SiHF2* → SiF2* + H* on Mo(110) by RPBE//rev-vdW-DF2 => transition-state energy relative to the adsorbed reactant 0.10 eV
splitting of surface-bound N₂H₄ into 2 surface-bound NH₂ fragments on ruthenium(0001) with a pre-existing oxygen coverage of 11.8 atoms per nm², in-plane cell area 1.02 nm² by rev-vdW-DF2 (remark: this method missed its lab check on clean surfaces' barriers; the layer rearranges into a higher form than its reference, and a lower one may exist) => transition-state energy relative to the adsorbed reactant 0.97 eV, reverse activation barrier from the separately adsorbed products 1.82 eV, transition-state destabilization relative to the clean surface, both energies referenced to the gas (positive = less stable) 0.95 eV